Computed values

crystal  symmetry  system  method  remark  result  experiment
tetragonal TaTiC2(110)  P4/mmm  4.4 Å thick film  DFT-PBEsol  -  mean distance to the nearest neighbour 2.135 Å; distance between the film's outermost nuclei 2.264 Å; shortest distance between two atoms 2.125 Å  -
TiPdSi2  Pmn21  -  MACE-MPA-0 (machine-learned potential)  -  shear modulus (Hill average) 29.83 GPa; Young's modulus (Hill average) 83.58 GPa  -
rhombohedral ScInO3(0001)  R-3  9.6 Å thick film  DFT (LDA)  doubtful: it includes the strain energy of another functional's geometry  surface energy 1.4 J/m2  -
orthorhombic LiYAlSi2(100)  Imm2  6.0 Å thick film  DFT-PBE  -  surface energy 1.0 J/m2  -
monoclinic SnPbGe2Se4  Pm  -  DFT (LDA)  -  calculated band gap 0.4 eV  -
trigonal Ti4S4TeSe3  P3m1  two-dimensional (2D) nanosheet, number of layers: 1  PBE+D3(BJ)  -  density of states within about 0.2 eV of the Fermi level 0.283 states/eV per atom  -
wurtzite silicon carbide(11-20)  -  H-terminated 4.6 Å slab  DFT-PBEsol  -  surface energy relative to the bulk and H2 molecules 0.001 J/m²  -
HfTiO4  -  (100) film, about 8 Å thick, with Se for the outermost O  DFT-PBEsol  -  ionization potential 7.0 eV  -
WMoO4  Cm  sheet, 3 layers  PBE+D3(BJ)  -  ionization potential 6.3 eV  -
triclinic Na3LiInVO6  P1  -  DFT-PBEsol  -  formation energy -1.9 eV/atom  -
trigonal HfSiC2(11-20)  P3m1  10.0 Å thick film  DFT (LDA)  -  electron affinity 2.7 eV  -
Ba2ZrSnO6  Fm-3m  N substituting for O, 1 in 24  MACE-MPA-0 (machine-learned potential)  -  substitution energy 4.8 eV  -
rhombohedral GeBi2Te4  R-3m  -  optB88-vdW  -  calculated widest gap near the Fermi level 0.565 eV; calculated gap between filled and empty levels 0.565 eV  band gap 0.18 eV
CuC2N2S2  -  Fe substituting for Cu in a sheet, 1 in 5  DFT (LDA)  not the ground state  density of states within about 0.4 eV of the Fermi level 0.334 states/eV per atom; spin polarisation near the Fermi level -19.85 %; net spin moment of the cell 1.693 μB; largest spin moment on one atom 0.732 μB  -
zinc-blende GaSb  F-43m  neutral Sb-on-Ga antisite, 32-atom cell  PBE0  -  largest spin moment on one atom 0.000 μB  -
orthorhombic rhodium germanide(100)  -  5.7 Å thick film  DFT-PBEsol  -  calculated band gap 0.0 eV  bulk RhGe (B31 (MnP type), Pnma): band gap 0 eV (a metal, no gap)
alpha-platinum dioxide  P-3m1  two-dimensional (2D) nanosheet, number of layers: 1  PBE0@PBE  -  electron affinity 4.6 eV  -
C54 titanium disilicide(001)  -  4.2 Å thick film  DFT (LDA)  -  work function 4.2 eV  TiSi2 (Fddd): work function 4 eV (approximate mid-value of reported values)
trigonal La3YO6  P3m1  N_O (site 4 of 6), substituted fraction x = 1/18  HSE06@PBE  -  calculated widest gap near the Fermi level 2.929 eV; calculated gap between filled and empty levels 1.931 eV; net spin moment of the cell 1 μB; largest spin moment on one atom 0.234 μB  -
rhombohedral lanthanum yttrium oxide  R32  Sr_Y, substituted fraction x = 1/6  DFT-PBEsol  doubtful: the moment doesn't fit the electron count, so bands are partly filled on this k-mesh  net spin moment of the cell 0.560 μB; largest spin moment on one atom 0.084 μB  -
alpha-germanium nitride  -  C_N (site 1 of 4), substituted fraction x = 1/16  SevenNet-l3i5 (machine-learned potential)  -  substitution energy 2.2 eV  -
monoclinic GeSi2  Cm  neutral V_Si (site 2 of 8), 36-site supercell, μ_Ge at the Ge-rich limit  DFT (LDA)  doubtful: it includes the strain energy of another functional's geometry  formation energy 3.4 eV  -
orthorhombic CuAuIn2  Cmmm  -  DFT (r2SCAN)  -  density of states within about 0.4 eV of the Fermi level 0.354 states/eV per atom  -
rhombohedral silver indium sulfide  R-3m  -  HSE06@PBE  doubtful: the step to a band edge, which was taken from another method's bands, may not hold here  calculated band gap 0.9 eV  AgInS2 (chalcopyrite, I-42d): band gap 1.9 eV (direct, at unspecified low temperature, electroreflectance)
rhombohedral Pb5S2Se2Te(11-20)  R-3m  4.3 Å thick film  DFT-PBE  -  ionization potential 4.7 eV  -
Ta  -  (110) film, about 9 Å thick, with Ti for the outermost Ta  MS2  doubtful  work function 3.9 eV  -
Ge4SSe3  -  two-dimensional (2D) nanosheet  DFT-PBE  -  calculated widest gap near the Fermi level 0.993 eV; calculated gap between filled and empty levels 0.993 eV  -
wurtzite InAs  P63mc  (10-10) surface, 7.5 Å film  WC  doubtful: it includes the strain energy of another functional's geometry  surface energy 0.5 J/m2  InAs (F-43m): surface energy 0.43 J/m² (single crystal, (110) face, indentation)
layered hexagonal aluminum nitride  -  O_N, substituted fraction x = 1/24  DFT-PBE  doubtful  net spin moment of the cell 0.259 μB; largest spin moment on one atom 0.009 μB  -
trigonal MgCd2Cl6  P-31m  two-dimensional (2D) nanosheet, 3 layers thick  revPBE+D3(BJ)  -  electron affinity 3.9 eV  -
trigonal CdZnSe2(11-20)  P3m1  4.1 Å thick film  HSE06@PBE  -  ionization potential 6.7 eV  -
monoclinic Bi2Sb2S3Te3  C2/m  -  optB88-vdW  doubtful: the gap is so narrow that the bands may be inverted  hole mass (harmonic mean over directions) 0.151 m_e  -